Computed values

PBE+D3(BJ) predicts that CuAu-I AlGaAs₂ (uniaxial strain ∥ [001]: +2%) has a strain energy of 2.180 meV per atom and a longitudinal stress in uniaxial tension (+) or compression (−) of 1.548 GPa. SCAN gives Ti2IrPtSi4 [Pm] (-1.5% biaxial strain in the (100) plane) a N(E) within ~0.2 eV of EF of 0.398 states/eV per atom, a strain energy of 6.405 meV per atom and an avg. in-plane stress (+ = tension) of -4.766 GPa. DFT-PBE gives Ir₂B₃ [No. 12] (uniaxial strain ∥ [001]: +1.5%) a N(E) within ~0.2 eV of EF of 0.315 states/eV per atom. rev-vdW-DF2 gives TiMnO₂Br₂ [No. 25] a D_calc of 4.394 g/cm³, a mean nearest-neighbour distance of 2.169 Å, a unit cell dimension a of 3.440 Å, a cell length b of 3.777 Å, a c of 8.569 Å and an average of the 4 shortest interatomic distances from the Ti site of 1.959 Å. optB88-vdW predicts that SnCdSSe [Pm] has a computed energy gap of 0.00 eV. WC gives In2AlN3 [P-3m1] (+2.4% uniaxial strain along [11-20]) a hole eff. mass (directional harmonic avg.) of 0.631 m_0. revPBE gives Ag₂Co [No. 164] (same cell size and shape as CoCu₂) a magnetic moment per atom of 0.43 μB per atom. Stillinger-Weber (force field) predicts that Zn₃HgSe₂Te₂ [No. 25] (uniaxial strain ∥ [100]: +0.5%) (remark: without LO-TO splitting) has a highest phonon wavenumber at q = 0 (without LO–TO splitting) of 307 cm^-1. GFN1-xTB (tight binding) gives NiCo₃RuSi₁₀ [No. 44] ((001) in-plane biaxial strain of +3%) an atomic volume of 14.7 Å3/atom. DFT-PBE gives NbHfO4 [Cmmm] (on the lattice of NbTiO4) a lowest zone-center optical phonon frequency (negative if imaginary) of -95.65 cm^-1. DFT-r2SCAN predicts that Cd₄SeSTe₂ [No. 6] has a computed energy gap of 0.56 eV. DFT (LDA) gives Al₂YLaO₆ [No. 155] (ε_biax = -1.5% in the (0001) plane, all other strains zero) (remark: doubtful) a hole eff. mass (directional harmonic avg.) of 1.652 m_0. DFT-PBEsol predicts that HfGeN₂ [No. 123] has a D_calc of 10.04 g/cm³, a mean nearest-neighbour distance of 2.249 Å, a unit cell dimension a of 3.181 Å, a c of 4.563 Å and an average of the 6 shortest interatomic distances from the Ge site of 2.260 Å. vdW-DF2 predicts that CuHgI4 [P-4m2] has an atomic volume of 40.6 Å3/atom. DFT-PBEsol gives CoNiO₂ [No. 166] a D_calc of 6.671 g/cm³, a mean nearest-neighbour distance of 1.820 Å, a unit cell dimension a of 2.781 Å, a c of 16.69 Å and an average of the 2 shortest interatomic distances from the Ni site of 1.800 Å. DFT-PBE predicts that Co₁₇Sc₂B₃ [No. 166] has an E_form of -0.06 eV atom⁻¹.